DFT results

MoZrS$_{4}$ [P$\bar{3}$m1], neutral sulfur interstitial, 48 atoms/cell by DFT-r2SCAN (remark: doubtful: the cells may differ in a second way, such as a distortion that only some of them made, so their differences needn't come from the stated change) -> N(E) within ~0.4 eV of E$_{F}$ 0.270 states/eV per atom
TaTi$_{3}$Ge$_{2}$Si$_{6}$ [C222], neutral silicon-on-germanium antisite defect, 24 atoms/cell by r²SCAN+SOC -> N(E) within ~0.4 eV of E$_{F}$ 0.270 states/eV per atom
Ta$_{2}$TiC$_{2}$ [C2/c], boron atom occupying a carbon lattice site, sublattice concentration 1/12 by DFT-HSE06 -> N(E) within ~0.4 eV of E$_{F}$ 0.372 states/eV per atom
RuNiCu2Al4 [Amm2] by DFT-PBEsol -> N(E) within ~0.4 eV of E$_{F}$ 0.319 states/eV per atom
NbNi9Si2 [P4/mmm] by optB86b-vdW -> N(E) within ~0.4 eV of E$_{F}$ 0.531 states/eV per atom
Nb$_{2}$CN [Cmc2$_{1}$], neutral carbon-on-nitrogen antisite defect, 32 atoms/cell by DFT-PBEsol -> N(E) within ~0.4 eV of E$_{F}$ 0.553 states/eV per atom
Al$_{2}$Co$_{2}$Si [P$\bar{3}$m1], indium atom occupying an aluminum lattice site, sublattice concentration 1/12 by optB86b-vdW -> N(E) within ~0.4 eV of E$_{F}$ 0.592 states/eV per atom
Mg4LaZn8 [C2/m], Mn substituting for Mg, 1 in 8 by DFT-PBEsol -> N(E) within ~0.4 eV of E$_{F}$ 0.373 states/eV per atom, spin polarisation in the vicinity of the Fermi level -17.34 %, net spin magnetic moment per cell 3.556 μ_B, largest local magnetic moment (spin contribution) 3.581 μ_B
In$_{2}$AlPdRh$_{2}$Zr$_{3}$ [Amm2] by DFT-PBEsol -> N(E) within ~0.4 eV of E$_{F}$ 0.506 states/eV per atom, max. Γ phonon freq. (computed cell) 332.9 cm⁻¹, mixing energy relative to Zr$_{3}$Rh$_{2}$PdAl$_{3}$ and Zr$_{3}$Rh$_{2}$PdIn$_{3}$ in the P$\bar{6}$2m structure -8.832 meV per atom
RuLa$_{2}$Ca [C2/m] by DFT-r2SCAN -> N(E) within ~0.4 eV of E$_{F}$ 0.789 states/eV per atom
AlInAg$_{6}$ [P4/mmm] by OFR2 -> N(E) within ~0.4 eV of E$_{F}$ 0.309 states/eV per atom
Cu3Au-type Pt$_{3}$Mn, silicon atom occupying a platinum lattice site, sublattice concentration 1/24 by HSEsol (remark: doubtful) -> N(E) within ~0.4 eV of E$_{F}$ 0.427 states/eV per atom
PrCsS$_{2}$ [P6$_{3}$/mmc] by DFT-PBEsol -> N(E) within ~0.4 eV of E$_{F}$ 1.390 states/eV per atom, spin polarisation in the vicinity of the Fermi level 99.94 %, largest local magnetic moment (spin contribution) 1.982 μ_B
Ir$_{3}$Ru$_{3}$V$_{2}$ [Pm], neutral iridium vacancy (site 1 of 3), 32 atoms/cell by DFT-r2SCAN -> N(E) within ~0.4 eV of E$_{F}$ 0.900 states/eV per atom
Ag$_{2}$Ca [Imma] by optB86b-vdW -> N(E) within ~0.4 eV of E$_{F}$ 0.412 states/eV per atom
Pb$_{3}$CuNb$_{12}$ [Fm$\bar{3}$] by r²SCAN+SOC -> N(E) within ~0.4 eV of E$_{F}$ 1.206 states/eV per atom
Al$_{2}$Pt$_{3}$La [P6/mmm], lead atom occupying an aluminum lattice site, sublattice concentration 1/12 by DFT-r2SCAN -> N(E) within ~0.4 eV of E$_{F}$ 0.363 states/eV per atom
Pt$_{2}$Sn$_{2}$TaSe$_{10}$ [P$\bar{3}$m1], neutral tin-on-platinum antisite defect, 45 atoms/cell by MS1 -> N(E) within ~0.4 eV of E$_{F}$ 0.183 states/eV per atom
In$_{3}$AgTi$_{4}$ [Fmmm], cadmium atom occupying an indium lattice site (next to 4 Ag and 8 Ti), sublattice concentration 1/12 by DFT-r2SCAN -> N(E) within ~0.4 eV of E$_{F}$ 0.964 states/eV per atom
Sn$_{2}$Ag$_{3}$NiPd$_{2}$ [Pm] by HSE03 -> N(E) within ~0.4 eV of E$_{F}$ 0.356 states/eV per atom
GaIr$_{2}$Sr$_{2}$Si [P4mm], neutral iridium vacancy, 24 atoms/cell by r²SCAN+SOC -> N(E) within ~0.4 eV of E$_{F}$ 0.493 states/eV per atom
ZnCu$_{5}$O$_{8}$ [F$\bar{4}$3m], neutral oxygen vacancy (next to 4 Cu), 28 atoms/cell by DFT-PBEsol -> N(E) within ~0.4 eV of E$_{F}$ 0.658 states/eV per atom, spin polarisation in the vicinity of the Fermi level 8.07 %, net spin magnetic moment per cell 7.584 μ_B, largest local magnetic moment (spin contribution) 0.721 μ_B
Cu$_{2}$AgSrSb$_{2}$ [P$\bar{3}$m1], hafnium atom occupying a strontium lattice site, sublattice concentration 1/4 by HSEsol -> N(E) within ~0.4 eV of E$_{F}$ 0.225 states/eV per atom
InPdMg$_{5}$ [P4/mmm], silver atom occupying an indium lattice site, sublattice concentration 1/4 by DFT-PBEsol -> N(E) within ~0.4 eV of E$_{F}$ 0.379 states/eV per atom